Computed values

Task: estimate the PW91 result for ordered Cs$_{0.5}$K$_{0.5}$Ag$_{2}$Cl$_{2}$I$_{0.5}$Br$_{0.5}$ (Pm, #6).
Answer: electron effective mass 0.46 m_e

Task: estimate the PBE+D3(BJ) result for Zn$_{2}$MgS$_{2}$Se (I$\bar{4}$m2, #119).
Answer: electron effective mass 0.17 m_e

Task: estimate the LDA (VWN) result for an isolated sheet of α-platinum(IV) oxide (P$\bar{3}$m1, #164) (3-layer).
Answer: electron effective mass 0.96 m_e

Task: estimate the revPBE+D3(BJ) result for a sheet of InGaS2 (R3m) (3 layers).
Answer: electron effective mass 0.22 m_e

Task: estimate the DFT-LDA result for ZnCd$_{4}$MgS$_{6}$ (Pm, #6).
Answer: electron effective mass 0.15 m_e

Task: estimate the PBE+U result for BiVO4 (P4/nbm) (remark: doubtful).
Answer: electron effective mass 1.01 m_e

Q: What does GGA-PBEsol give for an isolated sheet of PtSnSe$_{4}$ (remark: doubtful)?
A: The electron effective mass is 0.76 m_e.

Task: estimate the DFT-LDA result for ordered Sn$_{0.5}$Ge$_{0.5}$Bi$_{2}$Te$_{4}$ (P$\bar{1}$, #2).
Answer: electron effective mass 0.11 m_e

Task: estimate the DFT-LDA result for In5GaAl2P6As2 (Cm).
Answer: electron effective mass 0.07 m_e

Task: estimate the LAK result for BiSnSbTe$_{4}$ (R$\bar{3}$m, #166).
Answer: electron effective mass 0.22 m_e

Q: What does GGA-PBEsol give for SnSi2Ge3 (I-4m2) (remark: doubtful: the gap is so narrow that the bands may be inverted)?
A: The electron effective mass is 0.13 m_e.

Task: estimate the GGA-PBEsol result for ordered ScAl$_{0.5}$Ga$_{0.5}$O$_{3}$ (R3, #146).
Answer: electron effective mass 2.51 m_e

Q: What does DFT-LDA give for YLaO$_{2}$H$_{2}$ (P4/nmm, #129)?
A: The electron effective mass is 0.81 m_e.

Q: What does TPSS give for SrCaC2O6 (Pmc21)?
A: The electron effective mass is 2.65 m_e.

Task: estimate the GGA-PBEsol result for a sheet of In3GaSe4.
Answer: electron effective mass 0.17 m_e

Task: estimate the DFT-LDA result for GeBiSbTe₄ (R3m).
Answer: electron effective mass 0.09 m_e

Q: What does r2SCAN+D3(BJ) give for CdCl$_{2}$ (cadmium(II) chloride) (R$\bar{3}$m, #166)?
A: The electron effective mass is 0.38 m_e.

Task: estimate the PBE+D3 result for InGa2AlO6 (R3).
Answer: electron effective mass 0.24 m_e

Q: What does r²SCAN give for InSc4GaN6 (Cmmm) (remark: doubtful)?
A: The electron effective mass is 0.32 m_e.

Task: estimate the GGA-PBEsol result for AlIn$_{2}$P$_{2}$As (P3m1, #156).
Answer: electron effective mass 0.07 m_e

Task: estimate the DFT-LDA result for ordered LiAl$_{0.75}$Ga$_{0.25}$O$_{2}$ (C2, #5).
Answer: electron effective mass 0.47 m_e

Task: estimate the GGA-PBE result for a sheet of GeTe (remark: doubtful).
Answer: electron effective mass 0.13 m_e

Task: estimate the mBJ result for ordered NaTa$_{0.5}$Nb$_{0.5}$O$_{3}$ (R3, #146) (remark: doubtful).
Answer: electron effective mass 3.90 m_e

Q: What does PBE+D3(BJ) give for ScBi$_{2}$SbSe$_{2}$Te$_{4}$ (Pm, #6) (remark: doubtful)?
A: The electron effective mass is 0.31 m_e.